{"compound": "alpha-PbO2-type polymorph of TiO2 with 3 vanadium and 1 lithium co-substituted for titanium in every 16 formula units", "system": "stress-free, lowest-energy arrangement identified", "method": "DFT-PBEsol", "remark": "the same calculation in r2SCAN+rVV10 missed its lab check; these methods wrongly put other TiO2 phases below rutile; the α-PbO2-type cell's phonons weren't tested", "energy relative to the rutile phase [meV per formula unit]": -14.8}
{"compound": "16-formula-unit cell of α-PbO2-phase TiO2 containing 1 Nd and 1 Ta in place of Ti atoms", "system": "stress-free, lowest-energy arrangement identified", "method": "r2SCAN+rVV10", "remark": "this method missed its lab check; the rutile cell is partly reconstructed; the rutile cell can't hold a distortion that may lower it; the α-PbO2-type cell is partly reconstructed; these methods wrongly put other TiO2 phases below rutile; the α-PbO2-type cell's phonons weren't tested", "energy relative to the rutile phase [meV per formula unit]": -67.8}
{"compound": "(Be, Sb) co-doped anatase TiO2 (1 Be_Ti + 2 Sb_Ti in 16 f.u.)", "system": "stress-free, lowest-energy arrangement identified", "method": "DFT (LDA)", "remark": "the same calculation in r2SCAN+rVV10 missed its lab check; the rutile cell is partly reconstructed; the rutile cell can't hold a distortion that may lower it; these methods wrongly put other TiO2 phases below rutile", "energy relative to the rutile phase [meV per formula unit]": 36.9}
{"compound": "16-formula-unit cell of α-PbO2-phase TiO2 containing 2 Y and 1 Mo in place of Ti atoms", "system": "stress-free, lowest-energy arrangement identified", "method": "DFT (LDA)", "remark": "the same calculation in r2SCAN+rVV10 missed its lab check; the rutile cell is partly reconstructed; the rutile cell can't hold a distortion that may lower it; the α-PbO2-type cell is partly reconstructed; these methods wrongly put other TiO2 phases below rutile; the α-PbO2-type cell's phonons weren't tested", "energy relative to the rutile phase [meV per formula unit]": -84.8}